Simulation summary

DFT-PBEsol run on RuPt [P6̄m2, No. 187], external pressure of 4 GPa finished: density of electronic states g(E) within roughly 0.2 eV on either side of the Fermi level = 1.330 states/eV per atom, mean Fermi speed = 3.717 10⁵ m/s
optB86b-vdW run on Re2S3Se [P3m1] finished: calculated band gap Eg = 0.0 eV
DFT (r2SCAN) run on Cu2InAlO4 [P-3m1], +3.6% uniaxial strain along [1-100], other dimensions held finished: strain energy per atom = 9.252 meV atom⁻¹, longitudinal stress in uniaxial tension (+) or compression (−) = 6.674 GPa
DFT-PBEsol run on TiSi2C3 [P3m1], at 20 GPa finished: volume change = -9.129 %